First-principles data

compound, space group, system, method, remark, result
cubic Ba3SiO5 (tribarium silicate), No. 215, -, r2SCAN meta-GGA, -, static dielectric constant 15
cubic Pd7Sn, No. 225, -, HSE06 hybrid DFT, -, density of electronic states g(E) within roughly 0.2 eV on either side of the Fermi level 0.742 states/eV per atom
orthorhombic CaO2 (calcium dioxide), No. 33, -1% isotropic strain within the (001) plane, r²SCAN+D3(BJ)-ATM, -, static dielectric constant 9
Ag2CdPbS2Se2, Fmm2, -, HSE12+SOC, -, volume 27 Å^3/atom
triclinic Y3CuS6, No. 2, -, MACE-MPA-0 (machine-learned potential), without LO-TO splitting, highest Γ-point phonon frequency 339 cm-1
SbAsP6, R3, -, PET-OMAD-S (machine-learned potential), -, volume 20 Å^3/atom
trigonal SrZrAu2Zn2, No. 164, -, r2SCAN meta-GGA, -, electrical resistivity at 300 K 40 uOhm cm
Mg4ZnO5, R-3m, +1.6% biaxial strain in the (0001) plane, r2SCAN meta-GGA, -, cell length a 3.027 Å; c lattice constant 36.20 Å; ρ 4.207 g cm⁻³; ⟨dNN⟩ 2.118 Å; minimum distance from Mg to its nearest neighbors 2.106 Å; maximum first-shell bond length around magnesium 2.122 Å
monoclinic HfSn2S5Se, No. 8, -4.5% [001] uniaxial strain, GW (G0W0 from PBE), -, calculated lowest direct band-gap energy E_dir 1.638 eV
monoclinic Sr2N2Cl, No. 15, -3% isotropic strain within the (001) plane, r2SCAN meta-GGA, without LO-TO splitting, highest Γ-point phonon frequency 1284 cm-1
monoclinic ordered Hg0.75Zn0.25Te, No. 6, "uniaxial [100] strain of -3.6%, laterally clamped", HSE06 hybrid DFT, -, calculated lowest direct band-gap energy E_dir 0.591 eV
rhombohedral KNS3, No. 160, -, PET-MAD-S 1.6 (machine-learned potential), -, lowest Γ-point phonon frequency excluding acoustic modes (imaginary reported as negative) 31.39 cm-1